Calculated properties

hexagonal magnesium nickel germanide (MgNi6Ge6) (space group P6/mmm) (after r2SCAN structural relaxation) was studied in r2SCAN, where its Fermi velocity averaged over the Fermi surface equals 4.18 ×10⁵ m/s. cubic Pt3Al (after r2SCAN structural relaxation) was studied in HSE06 (remark: the lattice has imaginary phonons at 295 K in one or more functionals), where its Fermi velocity averaged over the Fermi surface equals 5.34 ×10⁵ m/s. Within LAK, orthorhombic ScNiGa2 intermetallic (space group Cmcm) (after r2SCAN structural relaxation, unit cell with a < c < b) is found to have a Fermi velocity averaged over the Fermi surface of 5.64 ×10⁵ m/s. cubic IrSn2 intermetallic (space group Fm-3m) (after r2SCAN structural relaxation) was studied in r2SCAN + spin-orbit coupling, where its Fermi velocity averaged over the Fermi surface equals 7.88 ×10⁵ m/s. Within PBEsol, monoclinic zirconium arsenide (Zr7As4) (space group C2/m) (r2SCAN-relaxed structure, b < c < a) is found to have a Fermi velocity averaged over the Fermi surface of 2.31 ×10⁵ m/s. Within r2SCAN, Y5Ge4 (space group Cmce) (r2SCAN structure, axes b < c < a) is found to have a Fermi velocity averaged over the Fermi surface of 3.53 ×10⁵ m/s. Within LAK, L21 Pd2ZrAl (after r2SCAN structural relaxation) (remark: the lattice has imaginary phonons at 295 K in one or more functionals) is found to have a Fermi velocity averaged over the Fermi surface of 4.61 ×10⁵ m/s. CsCl-type LuPd (space group Pm-3m) (after r2SCAN structural relaxation) was studied in PBEsol, where its Fermi velocity averaged over the Fermi surface equals 8.19 ×10⁵ m/s. Within LAK, orthorhombic niobium nickel arsenide (NbNiAs2) (space group Pnma) (r2SCAN-optimized geometry with lattice parameters b < a < c) is found to have a Fermi velocity averaged over the Fermi surface of 3.71 ×10⁵ m/s. orthorhombic La2Au intermetallic (space group Pnma) (r2SCAN-optimized geometry with lattice parameters b < a < c) was studied in HSE06, where its Fermi velocity averaged over the Fermi surface equals 4.03 ×10⁵ m/s. Ta3S2 (space group Aem2) (r2SCAN structure, axes c < a < b) was studied in HSE06 (remark: its Fermi surface is small, so slight doping could change this greatly; it may really have a gap in this method), where its Fermi velocity averaged over the Fermi surface equals 2.03 ×10⁵ m/s. Within HSE06, C49 HfSi2 (r²SCAN meta-GGA geometry, axes labelled b, a, c from longest to shortest) is found to have a Fermi velocity averaged over the Fermi surface of 7.94 ×10⁵ m/s.